* cubic HfTaAl4 [#216]: MS-B86bl V/N 16 Å3/atom
* Mo4AlC2As [P-6m2]: MACE-MPA-0 (machine-learned potential) heat of formation -0.2 eV/atom
* TaMo3S4Se4 [P3m1]: rVV10 calculated band-gap energy 0.0 eV
* WCu [P4/mmm]: GGA-PBEsol D(E) averaged from about 0.2 eV below to about 0.2 eV above E_F 0.816 states/eV per atom, mean magnitude of the group velocity on the Fermi surface 5.010 10⁵ m/s, unscreened plasma energy averaged over polarisation directions 7.359 eV, Drude plasma frequency for light polarized in the basal plane 8.181 eV, c-axis Drude plasma frequency 5.350 eV, direction-averaged ρλ 5.984 10⁻¹⁶ Ω m²
* η-AuSn4 [#68]: HISS calculated band-gap energy 0.0 eV
* monoclinic ordered SnMnS1.5Te0.5 [#6]: MACE-MPA-0 (machine-learned potential) lowest q = 0 optical phonon frequency ν_opt (minus sign if imaginary) 34.85 1/cm
* Ca2ZnF6 [P-3m1]: DD-PBE0 calculated band-gap energy 10.6 eV
* Ag2CdGeTe2Se2 [C2]: GGA-PBEsol aggregate shear-wave velocity V_S 1.547 km/s, Debye temperature Θ_D from the average sound velocity 170.3 K
* CaAgAl4 [F-43m]: PET-OMAD-S (machine-learned potential) lowest q = 0 optical phonon frequency ν_opt (minus sign if imaginary) -57.72 1/cm
* HfZrV2Ge2 [I4mm]: r²SCAN (remark: without LO-TO splitting) highest-frequency Γ mode without LO–TO splitting 290 1/cm
* trigonal HfZrTiS6 [#156], uniaxially strained by +1.5% along [11-20]: PET-OMat-S+D3(BJ) (machine-learned potential) lowest q = 0 optical phonon frequency ν_opt (minus sign if imaginary) -33.36 1/cm
* rhombohedral BaRh2In [#166]: rev-vdW-DF2 D(E) averaged from about 0.2 eV below to about 0.2 eV above E_F 0.769 states/eV per atom, mean magnitude of the group velocity on the Fermi surface 3.511 10⁵ m/s
* tetragonal Sc3Pd2Ni [#123], uniaxially strained by -3% along [110]: HSE lowest q = 0 optical phonon frequency ν_opt (minus sign if imaginary) 72.62 1/cm
* hexagonal La2PtPdP2 [#187]: r²SCAN D(E) averaged from about 0.2 eV below to about 0.2 eV above E_F 0.287 states/eV per atom, unscreened plasma energy averaged over polarisation directions 2.277 eV, Drude plasma frequency for light polarized in the basal plane 2.630 eV, c-axis Drude plasma frequency 1.316 eV, direction-averaged ρλ 43.26 10⁻¹⁶ Ω m², bulk resistivity × MFP, basal plane 34.12 10⁻¹⁶ Ω m²
* orthorhombic K2Li2TiTe4 [#21]: r²SCAN+D3(BJ)-ATM lowest q = 0 optical phonon frequency ν_opt (minus sign if imaginary) 29.93 1/cm
* tetragonal ordered In2Sb0.5As0.5Bi [#82]: MACE-MPA-0 (machine-learned potential) shear modulus (VRH average) 13.35 GPa, modulus of elasticity (Hill average) 35.87 GPa, second-order elastic constant C11 49.11 GPa, second-order elastic constant C12 33.10 GPa, second-order elastic constant C13 32.99 GPa, second-order elastic constant C33 47.73 GPa
* monoclinic Ba2PbGeO6 [#4]: MACE-MPA-0 (machine-learned potential) (remark: without LO-TO splitting) highest-frequency Γ mode without LO–TO splitting 715 1/cm
* Sc3AlO6 [R-3]: TM CBM effective mass 3.01 m₀
* trigonal ordered Hf0.8Zr0.2S1.2Se0.8 [#156]: HSEsol calculated band-gap energy 1.2 eV
* SrCaIn2Sn8 [C2/m]: HSE calculated band-gap energy 0.0 eV
* orthorhombic TiHg [#51], with the lattice vectors of TiAu: MACE-MPA-0 (machine-learned potential) lowest q = 0 optical phonon frequency ν_opt (minus sign if imaginary) 77.45 1/cm
* rhombohedral Na4CdN2 [#166]: HSE calculated direct band gap 1.204 eV
* HfNbInAl [P4mm]: MS2 heat of formation -0.3 eV/atom
* HfAuCu4 [F-43m], -1% biaxial strain in the (001) plane: r²SCAN density ρ 12.93 g/cm³, average nearest-neighbour interatomic distance 2.547 Å, shortest Au–neighbor distance in the first coordination shell 2.831 Å, largest Au–ligand distance in the first coordination shell 2.972 Å, relative change in the (001) interplanar spacing 0.935 %
* Ca3N2 [P-3m1], +2.4% biaxial strain in the (10-10) plane, other dimensions held: SOGGA E_strained − E_unstrained 7.959 meV atom⁻¹, average in-plane normal stress (+ tensile, − compressive) 3.184 GPa
* rhombohedral double perovskite Ba2BiSbO6: HSE heat of formation -2.0 eV/atom
* triclinic C6H4ClNO2 [#1], P = 4 GPa: DFT-LDA calculated direct band gap 3.084 eV
* tetragonal NaBVO4 [#82]: GGA-PBEsol (remark: without LO-TO splitting) highest-frequency Γ mode without LO–TO splitting 946 1/cm
* orthorhombic Ta4CuIrAl4 [#38]: HSE12 D(E) averaged from about 0.2 eV below to about 0.2 eV above E_F 0.349 states/eV per atom
* monoclinic BaScCuTe3 [#11]: GGA-PBEsol (remark: doubtful: the gap is so narrow that the bands may be crossed or inverted) calculated band-gap energy 0.0 eV
* trigonal Mg2ZnPb3Se3Te3 [#157]: mTASK CBM effective mass 0.28 m₀
* Cd2HgBeS4 [Pmm2]: GGA-PBEsol V/N 22 Å3/atom